S at the Σ5 (001) twist grain boundary in fcc Rh, 1.38 solute atoms per nm² by RPBE (remark: the same calculation in r2SCAN missed its lab check) → segregation energy at the most favorable segregation site, referenced to the lowest-energy bulk Rh site (negative means segregation is favorable) -1.22 eV